Computed values

ClF3 on unpassivated Cu2O(111), coverage 0.81 per nm², reacted: split into Cl (on Cu) and 3 × F (on Cu), 3 Cl-F bonds opened; r²SCAN+rVV10 (remark: the gap nearly closes, so it's sensitive to the cell and method; distant slab atoms move, so it may depend on the cell's size; the surface is metastable, as it has a lower form); nonlocal dispersion contribution to the adsorption energy: -0.28 eV
ScAl (space group Pm-3m), He trapped at a vacancy of Al; RPBE on rescaled r²SCAN geometries (remark: not checked against measurements); base-10 logarithm of the number of vacancies per host atom needed to bind half of the helium atoms at 100 °C: -21.3; base-10 logarithm of the number of vacancies per host atom needed to bind half of the helium atoms at 400 °C: -12.1; base-10 logarithm of the number of vacancies per host atom needed to bind half of the helium atoms at 800 °C: -7.8
silylated SiO2 (α-cristobalite, (101) face) with 2.4 –OSi(CH₃)₃ and 2.4 residual OH per nm², N atom (in a molecule with no bond to the surface; bonded to 2 C) of intact adsorbed 1,2,4-triazole, coverage 0.61 per nm²; r²SCAN+rVV10 (remark: one of several forms of this termination); shortest N–C bond: 1.32 Å; d_max(N–C): 1.35 Å; height relative to the topmost heavy atom of the surface before adsorption: 0.7 Å
amorphous Ga-Zn oxide (Ga:Zn = 1:1), O atom (bonded to 2 Ga and 1 Zn; 3.68 Å from the defect) at an O vacancy holding two H (charge 0; as two H on metals; the missing O was bonded to 2 Ga and 1 Zn; nearest metals Ga at 1.7 Å, Ga at 2.9 Å, Ga at 3.1 Å, Zn at 3.6 Å and Ga at 3.7 Å); r²SCAN (remark: such values missed their lab check; a learned potential made the glass; includes a lasting rearrangement of the glass); ¹⁷O quadrupolar coupling constant C_Q: 4.96 MHz; quadrupolar asymmetry parameter ηQ: 0.20
fluorinated m-HfO2(-111) at a coverage of 18.3 F atoms nm⁻², surface Hf atom (bonded to 3 O and 4 F, and to C of the adsorbate; 2.2 Å below the adsorbate-free surface's top heavy atom) beside intact adsorbed AlEt3, coverage 0.76 per nm²; r²SCAN ΔSCF on r²SCAN+rVV10 geometries (remark: its lab check passed, but had no case like this; the surface is metastable, as it has a lower form; partly dissociated, with a bond stretched by over 18%; its calibration, in a metal, may not carry over; a bond of the surface opens; less sure, as electrons probably drifted into a level that the hole pulls down; less sure for a transition metal in a compound); BE(Hf 4f7/2) relative to E_vac of the surface prior to adsorption (single-line experimental calibration): 24.28 eV
amorphous Ga-Zn oxide (Ga:Zn = 1:5), O atom (neighbours Ga at 1.88 Å (which has 4 O), Zn at 1.95 Å (4 O), Zn at 1.99 Å (4 O), Zn at 2.01 Å (5 O)), defect-free, quenched sample 3, 1 eV broadening, energy scale calibrated to ZnO's measured peak; r²SCAN with a full core hole (remark: such values missed their lab check; a learned potential made the glass); leading-edge position of the O K-edge XAS at σ_abs = 0.25 Mb: 532.59 eV; intensity-weighted mean energy of the O K-edge absorption (528–548 eV): 539.12 eV; 1st peak energy in O K-XANES (of 3 peaks): 534.5 eV; photon energy of O K-edge absorption peak 2 of 3: 538.0 eV; photon energy at the 3rd of 3 O K-edge absorption maxima: 544.7 eV
Al3Hf intermetallic (space group No. 139), substrate-free layer, 0.47 nm thick, parallel to the (112) plane, D022 structure, 2 atomic layers, 300 K, current along [11-1]; PBEsol + non-self-consistent spin-orbit coupling on rescaled r²SCAN geometries (remark: not checked against measurements); G_ball/W (ΔEF = -0.2 eV): 2.88 G₀/nm; G_ball/W (ΔEF = -0.1 eV): 2.38 G₀/nm; G_ball/W (ΔEF = +0.1 eV): 2.49 G₀/nm; G_ball/W (ΔEF = +0.2 eV): 2.67 G₀/nm
near-interface V_O for SiO2 on polar 4H-SiC faces, model 4, 3.3 Å into the amorphous SiO2 from interface 1, the Si face, (0001), of 4H-SiC against SiO2, total charge 0, reaction: Si-Si + a free H atom → Si• + H-Si, or a bridge of H; r²SCAN+rVV10 (remark: one path at one site in one model; may include a change elsewhere in the stack; not checked against measurements); energy of the initial state relative to the neutral site alone and an isolated H atom: -0.16 eV; EFS relative to neutral site + free H atom: -2.32 eV
F-decorated V_S near the interface between amorphous Al2O3 and monolayer MoS2, 1.5 Å into the monolayer MoS2 from interface 1; HISS (remark: one site in one model; shallow levels aren't counted); energetically favoured charge state with the Fermi level at the valence-band maximum of single-layer MoS2: 1 e; charge state with the lowest formation energy for EF at the CBM of ML MoS2: -1 e
tungsten (space group No. 223), platinum impurity atoms dissolved; optB86b-vdW on r²SCAN geometries (remark: the same calculation in r2SCAN missed its lab check on differences between solutes); activation energy for vacancy-mediated diffusion at equilibrium, referenced to the most stable site: 6.62 eV
amorphous In-Zn-O with In:Zn = 1:5, O atom (bonded to 1 In and 3 Zn; 3.51 Å from the defect) at an O vacancy holding one H (charge +1; as H on metal; the missing O was bonded to 2 In and 1 Zn; nearest metals Zn at 2.0 Å, In at 2.1 Å, In at 2.5 Å, Zn at 2.8 Å and Zn at 3.2 Å); r²SCAN (remark: such values missed their lab check; a learned potential made the glass); ¹⁷O quadrupolar coupling constant C_Q: -2.34 MHz; quadrupolar asymmetry parameter ηQ: 0.10
third saddle point along the aqueous H2O2-mediated Hf-O bond breaking of Hf(OH)3-OHf(OH)3 (cluster model for HfO2), with H2O2 keeping its O-O bond, 3 further explicit waters, etchant at 1 mol/L, a path on which the metal first binds the new group; at this point: H transfer; ωB97M-V/SMD//B3LYP-D4; Hf–O(leaving group) Wiberg bond index: 0.46; intrinsic atomic orbital partial charge on the central hafnium atom: 1.68 e; intrinsic atomic orbital (IAO) charge of the departing oxygen: -0.82 e